First-principles data

Within optB88-vdW//r²SCAN+rVV10, the reaction [C5H7O2]* + Mo(PhEt)2 → [C5H7O2]Mo(PhEt)* + PhEt (Mo(PhEt)2 = bis(ethylbenzene)molybdenum) at a full inhibitor layer of acetylacetone (enol) (bound by Hacac + NH2* → C5H7O2* + NH3; 3.4 per nm²) on amorphous Si3N4, surface groups: 4.3 NH2/nm² + 4.3 NH/nm² (cell footprint 1.16 nm²) (remark: not checked against measurements; from a constrained structure, not a true saddle; its edge-sharing tetrahedra may be unusually reactive; one patch of a glass that a learned potential made; the products lie above the transition state; the slab has a lower form) is found to have an ETS − E(separated reactants) of 0.65 eV.

Within rev-vdW-DF2//r²SCAN+rVV10, the reaction O-H* + SiH(NMe2)3 → O-SiH(NMe2)2* + HNMe2 (SiH(NMe2)3 = tris(dimethylamino)silane) at a full inhibitor layer of (dimethylamino)trimethylsilane (bound by SiMe3(NMe2) + H* → SiC3H9* + C2H7N; 2.8 per nm²) on amorphous SiO2 with 4.1 OH/nm² (cell footprint 1.45 nm²) (remark: not checked against measurements; a higher saddle may lie on the way; an unconfirmed saddle; one patch of a glass that a learned potential made; the slab has a lower form) is found to have an ETS − E(separated reactants) of 1.68 eV, an activation energy from the adsorbed state of 2.24 eV and a transition-state destabilization by the inhibitor (positive if raised), inhibited minus uninhibited surface at their respective best sites of 2.24 eV.